crystal & symmetry & method & remark & Fermi surface area summed over both spins [Å⁻²] & mean Fermi velocity [×10⁵ m/s] & density of states at the Fermi level [states/(eV atom)] \\
\hline
YCo2B2 & I4/mmm & r²SCAN & not checked against measurements & 21.3 & 5.52 & 0.293 \\
orthorhombic PtSi & - & GGA-PBEsol & not checked against measurements; the lattice has imaginary phonons at 295 K in one or more functionals & 17.8 & 7.72 & 0.228 \\
NiZnSb & F-43m & TASK & not checked against measurements & 30.9 & 9.59 & 0.346 \\
Zr4Al3 & P6/mmm & r²SCAN & not checked against measurements & 17.7 & 5.46 & 0.451 \\
InTi2C & P63/mmc & TASK & not checked against measurements & 15.4 & 5.61 & 0.266 \\
rock salt LuS & - & TASK & not checked against measurements & 32.5 & 11.2 & 0.381 \\
Ga2Au & Fm-3m & r²SCAN & not checked against measurements & 29.1 & 12.9 & 0.288 \\
MgIn & P4/mmm & GGA-PBEsol & not checked against measurements & 39.6 & 14.7 & 0.389 \\